crystal & symmetry & theory & remark & calculated energy band gap [eV] & lab value \\
\hline
MgZr$_{2}$N$_{3}$ & Pnma, no. 62 & DFT (r2SCAN) & - & 0.00 & - \\
Sc$_{6}$ZnTe$_{2}$ & Pnma, no. 62 & DFT (r2SCAN) & - & 0.00 & - \\
molybdenum diboride & P6$_{3}$/mmc, no. 194 & r²SCAN+rVV10 & - & 0.00 & MoB2 (phase not stated): band gap = 0 eV (a metal, no gap) \\
YZrF$_{7}$ & P2$_{1}$, no. 4 & DD-RSH-CAM with spin-orbit coupling & - & 12.80 & - \\
Mo$_{4}$O$_{4}$(PO$_{4}$)$_{5}$ & Cc, no. 9 & hybrid DFT (HSE06) & - & 0.98 & - \\
Cu$_{2}$SnSe$_{2}$S & Cc, no. 9 & hybrid DFT (HSE06) & - & 0.27 & - \\
beta′-As2Te3 & P21/m & hybrid DFT (HSE06) & - & 0.69 & As2Te3 (monoclinic, C2/m): band gap = 1.0 eV (0 K) \\
RhTe$_{6}$Br$_{3}$ & R$\bar{3}$c, no. 167 & HSE06+D3 & - & 1.68 & - \\
Sr$_{4}$V$_{4}$O$_{11}$ & C2, no. 5 & DFT (r2SCAN) & - & 0.72 & - \\
AlF3 & Pm-3m & hybrid DFT (HSE06) & - & 10.12 & AlF3 (R-3c): band gap = 11.0 eV (approximate value) \\
Sr$_{7}$W$_{4}$O$_{19}$ & C2/m, no. 12 & hybrid DFT (HSE06) & - & 4.24 & - \\
silver orthoborate & R$\bar{3}$c, no. 167 & DD-RSH-CAM with spin-orbit coupling & - & 2.77 & - \\
Cu$_{2}$CdSiS$_{4}$ & I$\bar{4}$2m, no. 121 & hybrid DFT (HSE06) & - & 2.30 & Cu2CdSiS4 (wurtz-stannite, Pmn21): band gap = 2.45 eV (300 K, indirect) \\
Ag2CdSiSeS3 & Pc & hybrid DFT (HSE06) & - & 2.32 & - \\
Ho$_{4}$MgS$_{7}$ & C2/m, no. 12 & hybrid DFT (HSE06) & 4f levels left out & 1.65 & - \\
pyrochlore Lu$_{2}$Pt$_{2}$O$_{7}$ & - & r²SCANh & - & 2.96 & - \\